O-covered Mo(110) (0.50 ML, threefold sites, 2×1), C atom (bonded to 3 H and C) of intact adsorbed BuSH, coverage = 0.89/nm2 by r2SCAN ΔSCF on r2SCAN+rVV10 geometries (remark: not checked against measurements; at best metastable, as a reacted form is lower; the hole is probably overscreened in this small cell) → core-level C 1s binding-energy shift (relative to C bonded to 3 H and C in gaseous BuSH, after adding the adsorbate-free surface's work function) -0.93 eV, final-state (screening) part of the C 1s shift (relative to C bonded to 3 H and C in gaseous BuSH, after adding the adsorbate-free surface's work function) -1.79 eV
bond scission in a free Pb(OH) molecule yielding Pb and OH by B2GP-PLYP-D3(BJ)//ωB97X-D3(BJ) (remark: not checked against measurements; an atom's spin-orbit lowering may be too small) → BDE at 0 K 2.87 eV